Calculated properties

With HSE06+D3(BJ), we obtain for monoclinic Pt2 Se6 Sn1 (C2/m, No. 12) (remark: doubtful: it includes the strain energy of another functional's geometry) a formation energy of -0.45 eV atom⁻¹. With N12, we obtain for Hf5Zn3 (P4/mmm) a formation energy of -0.16 eV atom⁻¹. With DFT (r2SCAN), we obtain for monoclinic Cl4 Cs2 O2 Pu1 (C2/m, No. 12) (remark: doubtful: it includes the strain energy of another functional's geometry) a formation energy of -2.35 eV atom⁻¹. Calculations on hexagonal Co1 Ge1 Zn2 (P63/mmc, No. 194) with DFT-PBEsol yield a formation energy of -0.16 eV atom⁻¹. Calculations on tetragonal In4 Sb1 Se3 (I4/mmm, No. 139) with PET-OMAD-S (machine-learned potential) yield a formation energy of -0.36 eV atom⁻¹. With hybrid DFT (HSE06), we obtain for rhombohedral Ba1 F1 Si1 (R-3m, No. 166) (remark: doubtful: it includes the strain energy of another functional's geometry) a formation energy of -2.15 eV atom⁻¹. With AM05, we obtain for hexagonal Tl1 Zr5 (P-62m, No. 189) (remark: doubtful: it includes the strain energy of another functional's geometry) a formation energy of -0.03 eV atom⁻¹. With r²SCAN+D3(BJ), we obtain for trigonal Bi1 Ga6 P2 Sb3 (P3m1, No. 156) a formation energy of -0.17 eV atom⁻¹. With DFT (r2SCAN), we obtain for hexagonal C2 Cr1 (P6/mmm, No. 191) (remark: not the ground state) a formation energy of 0.89 eV atom⁻¹. Calculations on TaRu (P4/nmm) with RPA@r²SCAN yield a formation energy of -0.18 eV atom⁻¹. With DFT (LDA), we obtain for orthorhombic Fe5 Ru4 Si3 (Imm2, No. 44) (remark: doubtful: it includes the strain energy of another functional's geometry) a formation energy of -0.30 eV atom⁻¹. With OFR2, we obtain for Ga5Al2As4Sb3 (R3m) (remark: doubtful: it includes the strain energy of another functional's geometry) a formation energy of -0.29 eV atom⁻¹. Calculations on orthorhombic Co1 Ir2 Nb1 (Amm2, No. 38) with DFT-PBEsol yield a formation energy of -0.48 eV atom⁻¹. With DFT-PBEsol, we obtain for trigonal Co9 Fe1 Pt2 (P3m1, No. 156) a formation energy of 0.05 eV atom⁻¹. Calculations on LuAuSnS3 (Cmcm) with PET-OMat-S (machine-learned potential) yield a formation energy of -1.02 eV atom⁻¹. Calculations on monoclinic C2 Mo3 N2 Ti5 (C2, No. 5) with AM05 (remark: doubtful: it includes the strain energy of another functional's geometry) yield a formation energy of -0.85 eV atom⁻¹. Calculations on rhombohedral Au1 K5 P2 (R-3m, No. 166) with DFT-PBEsol yield a formation energy of -0.36 eV atom⁻¹. With vdW-DF2, we obtain for CsNaZn2P2 (P4mm) a formation energy of -0.49 eV atom⁻¹. With r²SCAN+rVV10, we obtain for tetragonal P2 Pt5 Y2 (P4/mmm, No. 123) a formation energy of -1.08 eV atom⁻¹. Calculations on Pb3SnSeTe2S (C2) with DFT (r2SCAN) yield a formation energy of -0.50 eV atom⁻¹. Calculations on Mg3ZnSe2Te2 (Pmm2) with PET-OMAD-S (machine-learned potential) yield a formation energy of -0.87 eV atom⁻¹. Calculations on monoclinic Hf1 Se4 W1 (P2/m, No. 10) with revTPSS (remark: doubtful: it includes the strain energy of another functional's geometry) yield a formation energy of -0.77 eV atom⁻¹. With WC, we obtain for orthorhombic Cd1 Cu2 Sn1 Te4 (Pmm2, No. 25) (remark: doubtful: it includes the strain energy of another functional's geometry) a formation energy of -0.02 eV atom⁻¹. With rSCAN, we obtain for orthorhombic ordered Mg3Si0.5Ge1.5 (Immm, No. 71) (remark: doubtful: it includes the strain energy of another functional's geometry) a formation energy of -0.14 eV atom⁻¹. With DFT (r2SCAN), we obtain for tetragonal Co1 Rh1 V2 (P4/mmm, No. 123) a formation energy of -0.20 eV atom⁻¹. With optPBE-vdW, we obtain for rhombohedral Cu1 Ni2 Sn4 (R-3m, No. 166) a formation energy of -0.13 eV atom⁻¹. With PET-OMat-S (machine-learned potential), we obtain for Ga2Al2NP3 (P3m1) a formation energy of -0.45 eV atom⁻¹. With DFT (LDA), we obtain for rhombohedral Bi2 Hg3 K1 Rb2 (R-3m, No. 166) (remark: doubtful: it includes the strain energy of another functional's geometry) a formation energy of -0.15 eV atom⁻¹. Calculations on PdSe6Br2 (P-1) with rev-vdW-DF2 yield a formation energy of -0.20 eV atom⁻¹. Calculations on tetragonal Ba5 Bi2 O2 (P4/mmm, No. 123) with DFT-PBEsol yield a formation energy of -1.73 eV atom⁻¹. Calculations on monoclinic S1 Se2 Y2 (C2/m, No. 12) with DFT-PBEsol yield a formation energy of -1.97 eV atom⁻¹. With DFT (r2SCAN), we obtain for rhombohedral As5 B3 In4 N2 (R3m, No. 160) a formation energy of 0.20 eV atom⁻¹.